Crystal & Case & Functional & Remark & Result \\
\hline
thermal ALD of Mo on Mo(321) from Mo((CH3)3CN)2(N(CH3)2)2, then O3, then H2 & doses: 10 Pa for 2 s then 100 Pa for 10 s then 100 Pa for 10 s, with 5 s purges & a mean-field microkinetic model on rev-vdW-DF2 (worse than guessing on published processes) & this model missed its lab check; every site acts as a step edge in the model; the model has no sink for the precursor's carbon, so any that stays limits growth; saturation is unsure, as dense layers rebuild the surface; by-products leave only because the model's crowding weakens their binding; self-limited growth & net growth per cycle (GPC) of Mo at 400 °C 0.75 atoms/nm² \\
thermal ABC-type ALD of MoSi$_2$ (A = Mo(PF$_3$)$_6$, B = Si$_2$Cl$_6$, C = H$_2$) on Si-terminated tetragonal MoSi$_2$(112) & doses: 10 Pa for 2 s then 100 Pa for 10 s then 100 Pa for 10 s, with 5 s purges & a mean-field microkinetic model on optB88-vdW//rev-vdW-DF2 (worse than guessing on published processes) & this model missed its lab check; no growth of MoSi2; that may be false, as this functional puts deposition too far uphill & net growth per cycle (GPC) of Mo at 400 °C 0.00 atoms/nm²; net growth per cycle (GPC) of Si at 400 °C 0.00 atoms/nm² \\
thermal ALD of Mo3Si on Si-terminated Mo3Si(110) from Mo(C6H6)2, then Si3H8 & doses: 10 Pa for 2 s then 100 Pa for 10 s, with 5 s purges & a mean-field microkinetic model on rev-vdW-DF2 (worse than guessing on published processes) & this model missed its lab check; the model has no sink for the precursor's carbon, so any that stays limits growth; no growth of Mo3Si, with solid SiC favoured; that may be false, as this functional puts deposition too far uphill; the lack of growth may be false, as a ligand can't leave in the model & net growth per cycle (GPC) of Mo at 100 °C 0.00 atoms/nm²; net growth per cycle (GPC) of Si at 100 °C 0.00 atoms/nm² \\